Computed values

Task: estimate the RS-DDH result for Tl₃NbO₄ (Imm2) (pressure: 4 GPa).
Answer: calculated minimum direct band gap 3.647 eV

Task: estimate the revM06 result for CsZnI₃ (Cmc2₁) (pressure: 3 GPa).
Answer: calculated minimum direct band gap 5.578 eV

Q: What does TASK give for In₂Ga₄AlP₇ (Imm2) (ε_[100] = +2%, uniaxial)?
A: The calculated minimum direct band gap is 1.890 eV.

Task: estimate the HISS result for ZnCd₂Al₂S₆ (P1) (lattice fixed to that of ZnCd₂Al₂Se₆).
Answer: calculated minimum direct band gap 3.313 eV

Task: estimate the HSEsol result for Rb₂NaScCl₆ (Fm-3m).
Answer: calculated minimum direct band gap 5.501 eV and median ħω of optical transitions 11.50 eV

Task: estimate the DFT-HSE06 result for ordered GaAs₀.₂₅P₀.₂₅Sb₀.₅ (I-4) (ε_[100] = +1%, uniaxial).
Answer: calculated minimum direct band gap 1.182 eV, strain-induced change in total energy 0.622 meV atom⁻¹ and uniaxial normal stress (compression negative) 0.804 GPa

Task: estimate the RS-DDH result for MgCd2SeSTe (Cm) (+1% biaxial strain in the (001) plane).
Answer: calculated minimum direct band gap 2.167 eV

Task: estimate the DD-PBE0 result for wurtzite ZnS.
Answer: calculated minimum direct band gap 3.478 eV
As measured, ZnS (P63mc) has a band gap of 3.91 eV (2H, 2 K, gap at Gamma).

Q: What does DD-r2SCANH give for Tl₂HfCl₂Br₄ (C2/m)?
A: The calculated minimum direct band gap is 5.309 eV.

Q: What does DFT-HSE06 give for B₅Al₃P₅As₃ (P3m1)?
A: The calculated minimum direct band gap is 0.877 eV.

Task: estimate the DFT-PBEsol result for Au₂CdSiS₃Te (Cm) (remark: doubtful: it relaxed to a cell whose proportions differ from the given one's by over 8%).
Answer: calculated minimum direct band gap 0.465 eV

Task: estimate the B1WC result for CdHfO3 (R-3) (on the lattice of CaHfO3).
Answer: calculated minimum direct band gap 4.376 eV